{"compound": "bare Ag(111) surface", "system": "ordered monolayer of the phosphonic acid C18H39O3P (R-PO(OH)2 → RPO3H* + ½ H2, R = octadecyl), 4.63 molecules per square nanometre, with 1 in the computational cell", "method": "rev-vdW-DF2", "total number of gauche linkages in the tails [per cell]": 0, "number of adsorbate–surface bonds averaged over the molecules [per molecule]": 2, "mean bond length between adsorbate O and surface Ag [Å]": 2.25}
{"compound": "cubic rhodium metal (Rh)", "space_group": "Fm-3m, No. 225", "system": "unsupported 1.32-nm-thick nanosheet with (111) faces, made, 6-layer slab at 300 K, current in the [10-1] direction, from site projections within atomic spheres", "method": "DFT-r2SCAN", "remark": "magnetic here, unlike the bulk, perhaps spuriously; functionals differ widely on its moments", "fraction of the ballistic conductance carried by layer 1 from the top [%]": 18.1, "fraction of the ballistic conductance carried by layer 2 from the top [%]": 17.1, "fraction of the ballistic conductance carried by layer 3 from the top [%]": 14.8}
{"compound": "rhombohedral indium gallium zinc oxide (ZnInGaO4)", "space_group": "R3m, No. 160", "system": "N_O center, ordered model, O site coordinated by 3 Ga and 1 Zn, charge state -1", "method": "DFT-PBEsol", "remark": "its small supercell probably lowers the symmetry", "on-site IFC of N (softest axis) [eV/Å²]": 6.6, "middle eigenvalue of the on-site force-constant matrix of N [eV/Å²]": 25.5, "maximum principal value of the onsite force-constant tensor Φ_ii of the nitrogen atom [eV/Å²]": 25.6}
{"compound": "polar Pca2₁ phase of ZrO2 with 6.25 cat.% B and compensating vacancies on 1.56% of O sites", "system": "fully relaxed, one Zr30B2O63 special quasirandom structure (SQS), single-domain, x_1 along the long axis and x_3 along P, with P referenced to fluorite", "method": "DFT-HSE06", "remark": "not checked against measurements", "piezoelectric stress coefficient e33 [C/m²]": -0.49, "piezoelectric stress coefficient e31 [C/m²]": -1.33, "piezoelectric stress coefficient e32 [C/m²]": -1.28, "piezoelectric stress coefficient e15 [C/m²]": -0.24, "piezoelectric stress coefficient e24 [C/m²]": 0.57}